[HSE06 + a hydrogenic model with r2SCAN's band mass] rock-salt lead selenide [Fm-3m], aluminum on the lead site (AlPb) (remark: spin-orbit coupling matters here, and is left out; this method missed its lab check): transition level ε(+1/0) measured from the VBM = 0.72 eV, transition level ε(+1/0) measured down from the CBM = 0.00 eV
[PBEsol on r2SCAN geometries] W atom dissolved interstitially in amorphous Ta3N5, average of the lowest-energy sites of the cells (remark: not checked against measurements; a learned potential made the glass; charge or spin leaves the guest in some cells; this method may prefer other sites; an electronic state is unsure): transition level ε(+4/+2) measured from the VBM = 1.04 eV
[DFT-HSE06] β-Ga2O3 [C2/m], vacancy of Ga next to interstitial H, on the Ga site with 4 O neighbours at a mean 1.84 Å, net spin 1 μB at charge -1 and 0 μB at charge -2, in a metastable form at charge -1: transition level ε(-1/-2) measured from the VBM = 1.53 eV, transition level ε(-1/-2) measured down from the CBM = 2.68 eV
[HISS] hafnium silicate (HfSiO4) [I41/amd], iron on the hafnium site (FeHf), spin state with total moment 6 μB for defect charge 0 and 5 μB for defect charge -1 (remark: the spin is unsure; this method missed its lab check): transition level ε(0/-1) measured from the VBM = 1.17 eV, transition level ε(0/-1) measured down from the CBM = 7.04 eV
[DFT-HSE06] cubic boron nitride, nickel on the boron site (NiB), spin state with total moment 3 μB for defect charge 0 and 2 μB for defect charge -1: transition level ε(0/-1) measured from the VBM = 2.71 eV, transition level ε(0/-1) measured down from the CBM = 3.08 eV
[PBEsol on r2SCAN geometries] Mn atom dissolved interstitially in amorphous HfSiO4, average of the lowest-energy sites of the cells (remark: not checked against measurements; a learned potential made the glass; charge or spin leaves the guest in some cells; inside a band): transition level ε(+4/+3) measured from the VBM = -0.37 eV
[DFT-r2SCAN] wurtzite ZnO [P63mc], F on O's site next to a vacancy of Zn, net spin 2 μB at charge +1 and 1 μB at charge 0 (remark: one charge would lose its carrier to a band; depends on the cell's size; this method missed its lab check): transition level ε(+1/0) measured from the VBM = -0.13 eV, transition level ε(+1/0) measured down from the CBM = 1.39 eV
[DFT-HSE06] luzonite AlGa3As4, titanium on the gallium site (TiGa), alloy with an ordered atomic arrangement (remark: less sure for a partly filled d or f shell; this method missed its lab check): transition level ε(+1/0) measured from the VBM = 0.35 eV, transition level ε(+1/0) measured down from the CBM = 1.32 eV, transition level ε(0/-1) measured from the VBM = 1.32 eV, transition level ε(0/-1) measured down from the CBM = 0.35 eV
[DFT-HSE06] α-alumina [R-3c], fluorine on the oxygen site complexed with lanthanum on the aluminum site (FO–LaAl), lowest formation energy configuration for each q (remark: its two charges lie on unlike sites or axes; not checked against measurements): transition level ε(+1/-1) measured from the VBM = 6.97 eV, d(E_T − E_V)/dp, +1/-1 level = 8 meV/GPa, pressure coefficient of the energy separation from the (+1/-1) level up to the CBM = 43 meV/GPa
[HISS] carbon (C) [Fd-3m], substitutional titanium (TiC), spin state with total moment 0 μB for defect charge 0 and 1 μB for defect charge -1 (remark: this method missed its lab check): transition level ε(0/-1) measured from the VBM = 4.42 eV, transition level ε(0/-1) measured down from the CBM = 1.60 eV
[DFT-HSE06] CdMg3Te4 [P-43m], arsenic on the magnesium site (AsMg), alloy with an ordered atomic arrangement (remark: spin-orbit coupling matters here, and is left out; the host's gap may be too narrow): transition level ε(+1/0) measured from the VBM = 1.65 eV, transition level ε(+1/0) measured down from the CBM = 1.10 eV, transition level ε(0/-1) measured from the VBM = 2.05 eV, transition level ε(0/-1) measured down from the CBM = 0.70 eV
[DD-r2SCAN] cassiterite (SnO₂), substitutional Re impurity at the Sn site, total magnetization (μB): 0 for q = +3, 1 for q = +2: transition level ε(+3/+2) measured from the VBM = 0.80 eV, transition level ε(+3/+2) measured down from the CBM = 3.19 eV